Simulation summary

MgHf2Ti in P4/mmm by DFT-HSE06 → lowest Γ-point phonon frequency excluding acoustic modes (imaginary reported as negative) 79.68 cm⁻¹
GdScO2 in R-3m, at 4 GPa by DFT-r2SCAN → lowest Γ-point phonon frequency excluding acoustic modes (imaginary reported as negative) 108.8 cm⁻¹
AlScZr in I4mm by PET-OMat-S (machine-learned potential) → lowest Γ-point phonon frequency excluding acoustic modes (imaginary reported as negative) 154.9 cm⁻¹
Br2CaSr in R-3m, +1.5% [1-100] uniaxial strain by DFT-r2SCAN → lowest Γ-point phonon frequency excluding acoustic modes (imaginary reported as negative) 40.46 cm⁻¹